DFT results

* BeTiIrAl (F-43m, no. 216): N12 mean electron effective mass 1.32 m_e